Calculated properties

r²SCAN gives Li<sub>5</sub>O<sub>4</sub>Sc in P2/m, monoclinic a formation enthalpy of -2.5 eV/atom. r2SCAN+rVV10 gives BaPtSbH in P3m1 a mean atomic volume of 23 Å^3/atom. PBE gives CsTi2Se4 in R-3m a formation enthalpy of -1.2 eV/atom. r²SCAN gives K3Na3La4O9 in R3m a computed bandgap of 3.1 eV. HSE (33% exact exchange) defect energies in mass action predicts that ZnTe containing 10^17.8 As atoms/cm³, grown at 1000 °C and anion richness 0.2 (0 = anion-poor, 1 = anion-rich) has a base-10 logarithm of the hole concentration per cm³ of 17.68, a log₁₀ of the charge carried by compensating defects in e per cm³ of 14.48 and a supersaturation Δμ of -1.02 eV. r2SCAN+rVV10 gives the (011) surface plane of AsTeZr in Immm, orthorhombic a surface energy of 0.5 J/m². PBEsol predicts that AlInP2 on GaAs at −1% strain, cation first has a magnitude of the barrier-layer strain ε<sub>b</sub> of 1.24 %. r²SCAN gives BaRhTi in P4/nmm, tetragonal a magnetization M of 0.0 μB per atom. r2SCAN+rVV10 predicts that the (001) surface plane of GeNbSb in P4/nmm, tetragonal has a surface energy of 1.2 J/m². r²SCAN predicts that Na6AuSc5O12 in C2/m has a computed bandgap of 1.5 eV. r2SCAN+rVV10 predicts that Cd3Zn2Cl10 in R-3m has a mean atomic volume of 29 Å^3/atom. r²SCAN predicts that LaInF6 in P21/m has a mean atomic volume of 15 Å^3/atom. PBE predicts that the (001) surface plane of Ba<sub>2</sub>CaLaSi<sub>2</sub> in P-4m2, tetragonal has a work function Φ of 2.0 eV. an estimate of Eu²⁺'s light (r2SCAN+U ΔSCF and a learned potential's force constants) gives C<sub>3</sub>CaK<sub>4</sub>N<sub>6</sub> in Im-3m, cubic a predicted Stokes shift ΔS for Eu²⁺ of 0.20 eV and an estimated Eu²⁺ emission bandwidth at 300 K of 186 meV. VASP (RPBE) predicts that the Co<sub>3</sub>Cu layer on the (0001) face of cobalt held at 50 °C has a lowest second-layer exchange energy of 0.72 eV, a ΔE for CO adsorption of -1.46 eV, a C–O stretching frequency of atop CO of 2009 cm^-1 and a θ(CO) of 0.50 ML. r2SCAN+rVV10 gives strontium hexafluorophosphate in P-4m2, tetragonal a density of 3.07 g/cm³, a decomposition energy (negative if stable) of 3 meV per atom and a cohesive energy of 4.46 eV/atom. DD-RSH-CAM, with the vacuum from r2SCAN+rVV10 gives the (100) surface of HgTh(AsO4)2 in I-4m2 a depth of the valence band maximum below the vacuum level from DD-RSH-CAM of 9.58 eV and an electron affinity (EA) from the DD-RSH-CAM hybrid functional of 4.12 eV. r²SCAN predicts that Ruddlesden-Popper strontium orthostannate in I4/mmm, tetragonal has a formation enthalpy of -2.6 eV/atom. GW (G0W0@r2SCAN) predicts that Cl<sub>24</sub>Cu<sub>5</sub>Ga<sub>5</sub>Hg<sub>2</sub> in P2, monoclinic (start: r²SCAN) has a computed bandgap of 1.3 eV. r2SCAN+rVV10 gives protactinium monocarbide in Pmm2, orthorhombic a density of 11.06 g/cm³, a decomposition energy (negative if stable) of 310 meV per atom, a cohesive energy of 7.56 eV/atom and a density of states at the Fermi energy of 0.79 per eV per atom. DD-r2SCANH with spin-orbit coupling gives O<sub>4</sub>Sn<sub>2</sub>Th in I4/mmm, tetragonal a computed bandgap of 2.4 eV. HSE06 predicts that CsH<sub>2</sub>Li in P4/mmm, tetragonal has a computed minimum direct band gap of 1.48 eV. r²SCAN gives AlLiMg<sub>2</sub>Se<sub>4</sub> in Pc, monoclinic a formation enthalpy of -1.4 eV/atom. r2SCAN+rVV10 predicts that chalcopyrite copper gallium selenide in I-42d, tetragonal has a magnetization M of 0.0 μB per atom.